{"formula": "AgMo2O15P3RhTl", "sg": "P2_1/m", "xc": "r²SCAN+U", "volume [Å³/atom]": 13.3}
{"formula": "FeY", "sg": "I4_1/amd", "xc": "r²SCAN", "maximum spin polarization of the current over all directions [%]": 2, "maximum altermagnetic splitting ΔE_max [eV]": 0.61, "mean altermagnetic spin-splitting energy ⟨ΔE⟩ [eV]": 0.075, "energy of the lowest non-altermagnetic order relative to the lowest altermagnetic order [meV per magnetic atom]": 47.3}
{"formula": "NbO2", "sg": "P-4", "measured": "NbO2 (I41/a): band gap = 0.88 eV", "xc": "r²SCANh", "calculated band gap [eV]": 0.87}
{"formula": "Al8CuFe6Pd", "sg": "R3m", "xc": "r²SCAN", "calculated band gap [eV]": 0.00}
{"formula": "Mo4Si", "sg": "P213", "xc": "r²SCAN", "density ρ [g cm⁻³]": 9.04, "energy relative to competing phases [meV/atom]": 250, "cohesive energy (E_coh) [eV per atom]": 5.45, "total density of states (TDOS) at EF [per eV per atom]": 0.66}
{"formula": "YAlB4", "sg": "P6/mmm", "xc": "r²SCAN", "formation enthalpy [eV per atom]": -0.32}
{"formula": "GdO4Pa", "sg": "R-3m", "xc": "HSE06", "calculated smallest direct band-gap energy Eg,dir [eV]": 5.04}
{"formula": "O24Sr7V8", "sg": "Pm-3m", "case": "double counting: following, bands: pbesol, kelvin: 600", "xc": "PBEsol+DMFT at 600 K, paramagnetic", "band gap of the paramagnetic state from DMFT [eV]": 0.0, "effective mass enhancement from dynamical mean-field theory": 1.45, "linear specific-heat coefficient γ (DMFT, per f.u.) [mJ/(mol K²)]": 45.3, "largest dynamically screened local magnetic moment along a single axis in the paramagnetic phase (DMFT) [Bohr magnetons]": 0.23, "maximum DMFT instantaneous local moment √⟨m_z²⟩ [Bohr magnetons]": 1.53}
{"formula": "GaGe3N5", "sg": "Pm", "xc": "r²SCAN", "net magnetic moment μ [μB per atom]": 0.00}
{"formula": "B2S3", "sg": "C2", "xc": "HSE06", "calculated smallest direct band-gap energy Eg,dir [eV]": 3.30}
{"formula": "Cr2O11Ru2", "sg": "P-1", "xc": "r²SCAN+U+rVV10", "bulk modulus [GPa]": 38}
{"formula": "Bi2Fe2O5", "sg": "Pna2_1", "xc": "r²SCAN+U+rVV10", "volume [Å³/atom]": 14.0}
{"formula": "AgFe5Se2", "sg": "P4mm", "xc": "r²SCAN+rVV10", "net magnetic moment μ [μB per atom]": 1.22}
{"formula": "Ag2BaSe2(0 0 1) surface", "sg": "I4_1/amd", "xc": "r²SCAN", "remark": "perhaps lowered by a distortion", "surface energy σ [J/m^2]": 0.29}
{"formula": "Co3MnSi4Sm2(1 0 3) surface", "sg": "P-4m2", "xc": "r²SCAN", "surface energy σ [J/m^2]": 1.60}
{"formula": "In6Mo7N14", "sg": "P6_3/m", "xc": "r²SCAN", "volume [Å³/atom]": 11.6}
{"formula": "TiNbSn2", "sg": "P2/m", "xc": "r²SCAN", "remark": "the magnetic order is undecided", "net magnetic moment μ [μB per atom]": 0.00}
{"formula": "AsGeInNa", "sg": "R-3m", "xc": "r²SCAN+rVV10", "volume [Å³/atom]": 25.1}
{"formula": "ClF·HF", "sg": "P2_1/m", "xc": "rev-vdW-DF2", "net magnetic moment μ [μB per atom]": 0.00}
{"formula": "Mn6NbV3", "sg": "P4/mmm", "xc": "r²SCAN", "net magnetic moment μ [μB per atom]": 0.00}
{"formula": "Al2FeMn", "sg": "I4/mmm", "case": "double counting: fixed, bands: r2scan, kelvin: 600", "xc": "r²SCAN+DMFT at 600 K with a fixed double counting, paramagnetic", "band gap of the paramagnetic state from DMFT [eV]": 0.0, "largest dynamically screened local magnetic moment along a single axis in the paramagnetic phase (DMFT) [Bohr magnetons]": 2.77, "maximum DMFT instantaneous local moment √⟨m_z²⟩ [Bohr magnetons]": 3.07}
{"formula": "InMn8Ti7", "sg": "Pm-3m", "xc": "r²SCAN", "formation enthalpy [eV per atom]": -0.12}
{"formula": "Ca2O4V", "sg": "Cmce", "xc": "r²SCAN+U", "remark": "the magnetic order is undecided", "maximum local magnetic moment [Bohr magnetons]": 0.76, "Js [T]": 0.00, "energy gain of the FM state over the most stable alternative spin configuration [meV per magnetic atom]": 0.0}
{"formula": "Cu3O14P4Pd", "sg": "P-1", "xc": "r²SCAN+rVV10", "elastic shear modulus [GPa]": 40, "E-modulus [GPa]": 98}